Calculated properties

gas-phase dissociative electron attachment e⁻ + HfH(iPr)3 → HfH(iPr)2 + iPr⁻ by ωB97M-V//ωB97X-D3(BJ) (remark: not checked against measurements) -> thermochemical onset at 0 K 3.54 eV
hydroxylated monoclinic ZrO2(-111), with 4.5 bridging OH per nm², reaction Zr(NMe2)4 → Zr(NMe2)3* + NMe2* (Zr(NMe2)4 = tetrakis(dimethylamido)zirconium) at a full inhibitor layer of (dimethylamino)trimethylsilane (bound by SiMe3(NMe2) + H* → SiC3H9* + C2H7N; 3.0 per nm²), 1.33 nm² cell by ωB97M-V//r²SCAN+rVV10 (remark: not checked against measurements; a higher saddle may lie on the way; from a constrained structure, not a true saddle) -> ETS relative to the separated reactants 2.44 eV, reaction barrier from the adsorbed state 3.24 eV, shift of the transition-state energy by the inhibitor, inhibited less uninhibited surface, each at its best site 4.33 eV
Pt(CH₃)₂(CO)* → Pt(CH₃)₂* + CO* reaction on silicon-terminated PtSi(011) (axes b < a < c) by rev-vdW-DF2 -> length of the breaking Pt-C bond in the transition state 3.14 Å, imaginary frequency of the transition state (magnitude, rigid slab) 7 cm-1, transition-state net Bader charge of the adsorbate -1.02 e, ZPVE correction to the forward barrier height -0.04 eV
Ru (0001), bare, reaction Hf(OtBu)4 → Hf(OtBu)3* + OtBu* (Hf(OtBu)4 = tetrakis(tert-butoxo)hafnium) at a full inhibitor layer of butylphosphonic acid (bound by BuPO3H2 → PC4H10O3* + ½ H2; 5.7 per nm²), 1.57 nm² surface unit cell, gas-phase pressure of 10 Pa by transition-state theory on r²SCAN+rVV10 (remark: not checked against measurements; a surface atom is drawn up, over an unknown barrier; from a constrained structure, not a true saddle; the final products' energy is unknown; the reference layer relaxed to a lower form; with estimated vibrations) -> log10 of the site-normalized net reaction rate in s⁻¹ at 150 °C, with competing channels neglected -83.3, log10 of the site-normalized net reaction rate in s⁻¹ at 250 °C, with competing channels neglected -68.4, log10 of the site-normalized net reaction rate in s⁻¹ at 350 °C, with competing channels neglected -58.2
P in place of one Si atom 0.3 Å below the Si-terminated C49-TiSi2(021) surface, axes a < c < b by RPBE on rescaled rev-vdW-DF2 geometries (remark: the same calculation in rev-vdW-DF2 missed its lab check on pure metals; the real surface would probably be partly covered by its own adatoms) -> P-on-Si defect formation energy E_f (chemical potentials: gas-phase PH₃ − 3/2 H₂ for P, elemental solid for Si) -0.77 eV, E_segr from a like site at 5.1 Å depth to this site (negative if exothermic) -0.86 eV
AlH₂(acac)(ads) → AlH₂(ads) + acac(ads) on Rh(111), acac: acetylacetonate by RPBE//rev-vdW-DF2 (remark: this method puts whole depositions too far uphill; a bond is so stretched that an adsorbate may be little more than its pieces) -> reaction energy at infinite separation of the adsorbed species 0.54 eV
bare TiN(100), reaction C4H9S* → C4H9* + S* at a full inhibitor layer of butanethiol (bound by BuSH → C4H9S* + ½ H2; 5.6 per nm²), 1.78 nm² cell by RPBE//r²SCAN+rVV10 (remark: r2SCAN+rVV10 missed its lab check on layers' densities and losses; the products may lie far above their lowest places) -> ΔE_rxn (adsorbed products) 2.68 eV
AlH(CH₃)Cl* → AlHCl* + CH₃* on Al/Rh-terminated RhAl(110) by harmonic transition-state theory on RPBE//rev-vdW-DF2 -> log10(kf/s⁻¹) at 200 °C 4.8, log10(kf/s⁻¹) at 300 °C 6.1, log10(kf/s⁻¹) at 400 °C 7.0, base-10 logarithm of the reactive sticking coefficient at 300 °C 0.0
α-Al2O3 (R-3c), Sr on Al's site, charge -1, Sr relaxed off the site, no free-carrier scattering, 1e20 defects/cm³ by HSE06 (partly with r²SCAN force constants) + T-matrix and Boltzmann transport (remark: the same calculation in r2SCAN missed its lab check on dopants that give free carriers; the defect's scattering is probably a little low) -> mean phonon-defect scattering rate at 2 THz (force-constant perturbation only) 0.72 ns⁻¹, mean phonon-defect scattering rate at 3 THz (force-constant perturbation only) 3.8 ns⁻¹, mean phonon-defect scattering rate at 4 THz (force-constant perturbation only) 14 ns⁻¹, mean phonon-defect scattering rate at 6 THz (force-constant perturbation only) 150 ns⁻¹, mean phonon-defect scattering rate at 8 THz (force-constant perturbation only) 160 ns⁻¹, mean phonon-defect scattering rate at 12 THz (force-constant perturbation only) 220 ns⁻¹
OH-terminated α-cristobalite SiO₂(101) bearing 4.9 single Si–OH groups per square nanometer, surface O atom (bonded to H and Si, and to Hf of the adsorbate; donating an H bond to O; 0.1 Å below the adsorbate-free surface's top heavy atom) beside the adsorbed product of the step O-HfCl3* + H2O2 → O-HfCl2(OOH)* + HCl (earlier: HfCl4 binds at O-H and loses Cl as HCl), at a coverage of 0.61/nm² by r²SCAN ΔSCF on r²SCAN+rVV10 geometries (remark: its lab check passed, but had no case like this; the product may have lower forms) -> BE(O 1s) relative to E_vac of the surface prior to adsorption (single-line experimental calibration) 539.44 eV, oxygen 1s core-electron binding energy shift (ΔCEBE) from the same level in the substrate 1.47 eV, O 1s initial-state shift vs. the substrate line 1.35 eV, O 1s final-state shift vs. the substrate line 0.12 eV
InGaZnO₄ quenched into the amorphous state at 270 K ps⁻¹, In atom (with a share of the trapped electrons; neighbours O at 2.08, 2.10 and 2.23 Å; nearest metal Zn at 2.66 Å; 1.57 Å from the defect) at an O vacancy holding one H (charge -1; as H on metal; the missing O was bonded to 1 In and 3 Zn; nearest metals In at 1.6 Å, In at 1.8 Å, Zn at 2.0 Å, Zn at 3.6 Å and In at 3.9 Å) by r²SCAN ΔSCF (remark: not checked against measurements; a learned potential made the glass; metals trap two of the electrons, and in HSE06 such forms are almost never as stable as charge +1; includes a lasting rearrangement of the glass; without the cell's charged background, about 0.2 eV higher per unit of positive charge) -> ΔBE(In 3d) relative to the In mean in the defect-free film 0.43 eV
a-Ga-Zn-O (cation ratio Ga:Zn = 2:1), O atom (bonded to 2 Ga and 1 Zn; 3.89 Å from the defect) at interstitial H (charge -1; as a hydroxyl; nearest metals Zn at 2.6 Å, Zn at 2.6 Å, Zn at 2.6 Å, Zn at 2.7 Å and Zn at 2.7 Å) by r2SCAN meta-GGA (remark: not checked against measurements; a learned potential made the glass; metals trap two of the electrons, and in HSE06 such forms are almost never as stable as charge +1; includes a lasting rearrangement of the glass; without the cell's charged background, about 0.2 eV higher per unit of positive charge; with the core hole its sign may differ) -> O 1s XPS binding energy shift (initial-state approximation) referenced to the mean of all O sites in the defect-free film -0.46 eV, O 1s BE shift (initial state only, same atom, defective minus pristine) 0.09 eV
baddeleyite-type hafnium oxide, Al-on-Hf substitution neighboring an interstitial H atom, μ_tot(q = -1) = 1 μB, μ_tot(q = -2) = 0 μB, q = -1 in a metastable atomic configuration by HSE06 hybrid DFT (remark: one charge is never the lowest (negative U); it has rearranged away from the named sites) -> double acceptor level (-1/-2) above Ev 2.73 eV, double acceptor level (-1/-2) below Ec 2.99 eV
gas-phase dissociative ionization e⁻ + AcOEt → CH3CHOC(O)CH3⁺ + H + 2 e⁻, parent molecule: ethyl acetate by CCSD(T)//ωB97X-D3(BJ) -> thermochemical onset at 0 K 10.79 eV
one Hf atom filling a single Al vacancy 2.1 Å beneath the Al/Co-terminated (110) facet of CoAl by RPBE on rescaled rev-vdW-DF2 geometries (remark: the same calculation in rev-vdW-DF2 missed its lab check on pure metals) -> E_f(Hf_Al) with respect to solid Hf and Al 0.32 eV, E_segr from a like site at 4.1 Å depth to this site (negative if exothermic) -0.23 eV
H-free amorphous silicon oxycarbide with 9 at.% C (Si₄₂C₁₀O₆₄ model), one H2 molecule by PBE0-D3(BJ) on r²SCAN+rVV10 geometries (remark: not checked against measurements; the glass is a bond-switching model) -> ΔE_sol (free gas → lowest-energy site, negative if exothermic, median over 5 cells) -0.15 eV
the gas-phase ion-pair formation e⁻ + GeCl(OH)2 → GeCl(OH)⁺ + OH⁻ + e⁻ by B2GP-PLYP-D3(BJ)//ωB97X-D3(BJ) (remark: not checked against measurements) -> thermochemical onset at 0 K 10.30 eV
aqueous oxidation of the Si-Si bond of SiH2(OH)-SiH2CH3 (a cluster model of carbon-doped silicon) by peracetic acid, 3 additional explicit water molecules, 1 M etchant, stepwise oxidation by r²SCAN-D4/SMD//B3LYP-D4 (remark: this method missed its lab check; in ωB97M-V/SMD it lies below a neighboring minimum, so is no barrier from that side) -> ΔG(separated reactants → TS1) for Si-O formation with 2 H transfers at 25 °C 57.4 kJ mol⁻¹, Gibbs energy ΔG at 25 °C of transition state 2 (2 hydrogen transfers) referenced to infinitely separated reactants 57.8 kJ mol⁻¹
zinc-blende GaAs (F-43m), P on Ga's site, charge +1, 1 unpaired electron, no free-carrier scattering, 1e20 defects/cm³ by r²SCAN + T-matrix and Boltzmann transport (remark: this method missed its lab check on dopants that give free carriers; the defect's scattering is probably a little low; leaves out scattering by the defect's spin or reorientation) -> average phonon-defect scattering rate at 0.5 THz 0.52 ns⁻¹, average phonon-defect scattering rate at 1 THz 18 ns⁻¹, average phonon-defect scattering rate at 1.5 THz 180 ns⁻¹, average phonon-defect scattering rate at 2 THz 91 ns⁻¹, average phonon-defect scattering rate at 3 THz 47 ns⁻¹, average phonon-defect scattering rate at 4 THz 33 ns⁻¹
reaction Ir(acac)(CO)2(g) + 1/2 chd(g) → Ir(s) + Hacac(g) + 1/2 C6H6(g) + 2 CO(g), Hacac: acetylacetone (enol), acac: acetylacetonate, chd: 1,3-cyclohexadiene by rev-vdW-DF2 (remark: this method missed its lab check, putting depositions too far uphill) -> electronic reaction energy ΔEr 0.97 eV, reaction Gibbs energy at 200 °C with all gaseous species at partial pressures of 1 bar -0.58 eV, reaction Gibbs energy at 300 °C with all gaseous species at partial pressures of 1 bar -0.87 eV, reaction Gibbs energy at 400 °C with all gaseous species at partial pressures of 1 bar -1.16 eV
C₂H₄* + O* → CH₂CH* + OH* step on the (111) surface of Mo by optB88-vdW//rev-vdW-DF2 (remark: not checked against measurements) -> reaction energy at infinite separation of the adsorbed species 0.53 eV
surface-bound MoOI₄ on silicon-terminated Mo₅Si₃(110) by optB88-vdW//rev-vdW-DF2 (remark: the same calculation in rev-vdW-DF2 missed its lab check on binding energies; some starts fell apart, so it may be short-lived) -> harmonic free energy of adsorption at 10 Pa and 200 °C -2.86 eV, harmonic free energy of adsorption at 10 Pa and 300 °C -2.55 eV, harmonic free energy of adsorption at 10 Pa and 400 °C -2.25 eV
wurtzite GaN with La on 16.7% of the cation sites, stress-free, one quasi-random Ga40La8N48 cell by DFT-LDA (remark: the same calculation in r2SCAN+rVV10 missed its lab check) -> optical dielectric constant normal to the c-axis 6.66, ion-clamped dielectric constant parallel to c 6.74
gas-phase reaction Ga(dmap)3 → Ga(dmap)2 + dmap, dmap: 1-dimethylamino-2-propoxo by PBE0-D3(BJ) (remark: not checked against measurements) -> bond dissociation energy at 298 K (as an enthalpy) 370.0 kJ mol⁻¹, ΔS of reaction at T = 298 K and p = 1 bar 227 J/(mol K)